DFT results

compound  system  theory  remark  sum of the two in-plane components of the infrared intensity per cell [km/mol]
low-cristobalite SiO2(101) (single-silanol coverage: 4.9 nm⁻²)  band of the antisymmetric O-C stretch of CH bonded to two O (one mode per cell) at the reacting site after the step O-HfCl3* + HCOOH → O-HfCl2(O2CH)* + HCl (earlier: HfCl4 binds at O-H and loses Cl as HCl), 1.6 nm² cell  DFT (PBEsol)  not checked against measurements; another conformer than in r2SCAN+rVV10; the product may have lower forms; rough, from few k-points  200